Crystal & Space group & Case & Functional & E_vac − E_CBM [eV] \\
\hline
perovskite calcium stannate (100) surface & - & 11.4 Å thick layer & DFT (LDA) & 5.08 \\
ZnAlAsS (11-20) surface & R3m & 7.8 Å thick layer & HISS & 3.40 \\
titanium dioxide & - & film with its surfaces parallel to the (001) planes, roughly 7 Å in thickness, outermost Ti sites occupied by Ta & DFT-PBEsol & 3.53 \\
PdTl2F6 (110) surface & Fm-3m & 6.0 Å thick layer & DFT-PBEsol & 5.42 \\
MgZnTe2 & Pnma & (100) surface, 11.2 Å film & DFT-r2SCAN & 4.18 \\
SrMg2As2 (11-20) surface & P-3m1 & 8.8 Å thick layer & vdW-DF-cx & 2.67 \\
ordered Si0.5Ge0.25Sn0.25 (010) surface & Fmm2 & 19.4-Å-thick slab passivated with hydrogen & DFT-r2SCAN & 3.87 \\
SrCuInSe3 (010) surface & P2_1/m & 6.1 Å thick layer & HISS+SOC & 3.14 \\
BaCuPS4 (100) surface & I-4 & 10.1 Å thick layer & DFT-PBEsol & 3.03 \\
Hf2TiS2Se4 & C2/m & isolated sheet, 2-layer-thick film & rVV10 & 5.49 \\
orthorhombic BaCu2S2 (001) surface & - & 10.2 Å thick layer & DFT-PBEsol & 2.14 \\
MgLuAlO4 (11-20) surface & R3m & 6.7 Å thick layer & HISS & 1.50 \\
ZnPSeS2 & C2/m & isolated sheet, 2-layer-thick film & r²SCAN+D3(BJ) & 3.77 \\
ordered AgTe0.5S0.5 (100) surface & Cmc2_1 & 6.7 Å thick layer & DFT-PBEsol & 4.24 \\
LaCN2F (110) surface & P2_1/m & 9.4 Å thick layer & rev-vdW-DF2 & 2.42 \\
NaLiTe (100) surface & P4/nmm & 11.2 Å thick layer & DFT-PBEsol & 2.79 \\